Computed values

| formula | space group | system | lab value | method | remark | result |
|---|---|---|---|---|---|---|
| CaGa$_4$O$_7$ | C2/c, No. 15 | uniaxial strain ∥ [010]: +1% | - | r2SCAN meta-GGA | - | d$_{max}$ from Ga to its first coordination shell 1.887 angstrom; mean strain normal to the load axis -0.338 % |
| HfCr$_3$N$_2$ | P4mm, No. 99 | - | - | PET-OMat-S (machine-learned potential) | - | volume 11.0 Å^3/atom |
| Sc2InTe | P63/mmc | - | - | SG4 | - | density of states within about 0.2 eV of the Fermi energy 0.662 states/eV per atom |
| LuV$_2$O$_6$ | C2/m, No. 12 | - | - | SevenNet-0 (machine-learned potential) | doubtful: it relaxed to a cell whose proportions differ from the given one's by over 8% | volume 15.1 Å^3/atom |
| Mg2SnO4 | C2/m | - | - | TPSS | - | heat of formation -2.32 eV per atom |
| Tl$_2$Ag$_2$SeS | Ima2, No. 46 | - | - | DFT (PBEsol) | doubtful: the gap is so narrow that the bands may be inverted | conduction-band effective mass 0.13 m_e |
| Y$_4$CoNi$_3$Sn$_2$ | Cm, No. 8 | (010) in-plane biaxial strain of -1.5% | - | DFT (PBEsol) | - | volume 19.3 Å^3/atom |
| BaCa2Zn2Ga2 | R-3m | - | - | DFT (PBEsol) | - | density of states within about 0.2 eV of the Fermi energy 0.489 states/eV per atom |
| Ga$_2$Se$_2$S | R3m, No. 160 | - | - | rev-vdW-DF2 | - | lowest zone-center optical phonon frequency (negative if imaginary) 34.87 cm⁻¹ |
| Ru$_2$Pd$_3$Pt$_3$ | C222, No. 21 | - | - | DFT (PBEsol) | - | incompressibility 274 GPa |
| Au4Cu3Li | I4/mmm | - | - | DFT (PBEsol) | doubtful | a-axis lattice constant 3.963 angstrom; lattice parameter c 14.49 angstrom |
| 2H-VS2 | P63/mmc | +3.6% shear strain between [1-100] and [0001] | - | r2SCAN+rVV10 | - | total magnetic moment per atom 0.32 Bohr magnetons per atom |
| Fe3Co3Pt2Ni2 | Pm | - | - | DFT (PBEsol) | - | volume 11.8 Å^3/atom |
| Zr$_3$Nb$_3$Ir$_2$ | Pmm2, No. 25 | shear strain of +1.12% between the [100] and [001] directions | - | r2SCAN meta-GGA | - | mean nearest-neighbor separation 2.680 angstrom; minimum first-shell distance around Nb 2.594 angstrom; d$_{max}$ from Nb to its first coordination shell 3.242 angstrom |
| BaPtN | P4$_2$/mmc, No. 131 | shear strain of +4.5% between the [100] and [001] directions | - | r2SCAN meta-GGA | - | calculated VBM–CBM gap 0.00 eV |
| Pd$_2$Pt$_{13}$ | P$\bar{1}$, No. 2 | - | - | DFT (PBEsol) | - | volume 15.0 Å^3/atom |
| CaCoNiPb$_2$ | P4$_2$/mmc, No. 131 | - | - | DFT (PBEsol) | - | total magnetic moment per atom 0.22 Bohr magnetons per atom |
| TbNiC$_2$ | Amm2, No. 38 | - | - | PBEsol+SOC | - | total magnetic moment per atom 1.46 Bohr magnetons per atom |
| SrHfPb$_2$O$_6$ | F$\bar{4}$3m, No. 216 | - | - | DD-RSH-CAM | - | calculated direct gap E$_g$,dir 5.096 eV; median optical transition energy E$_{med}$ 9.434 eV |
| Cr$_6$SnSi | R$\bar{3}$, No. 148 | - | - | DFT-LDA | - | density of states within about 0.4 eV of the Fermi energy 0.813 states/eV per atom |
| ZnS | P3m1, No. 156 | (11$\bar{2}$0) in-plane biaxial strain of -2.4% | unstrained ZnS (phase not stated): hole mass 0.57 m_e (average weighted mass) | r2SCAN meta-GGA | - | directional harmonic mean hole mass ⟨1/m$_h$*⟩⁻¹ 0.443 m_e; E$_{strained}$ − E$_{unstrained}$ 10.52 meV per atom; mean in-plane normal stress in the tension-positive convention -3.457 GPa |
| HfCuSn | P63mc | - | - | DFT-LDA | doubtful: the k-mesh, or the interpolation on it, may be too coarse | density of states within about 0.2 eV of the Fermi energy 0.388 states/eV per atom |
| Mg2CdAs2O8 | P-1 | - | - | AM05 | - | conduction-band effective mass 0.38 m_e |
| NbSe$_2$Cl$_2$ | - | isolated sheet, +2% in-plane uniaxial strain perpendicular to the shortest lattice vector, other dimensions fixed | - | DFT (PBEsol) | - | ionization potential 5.19 eV |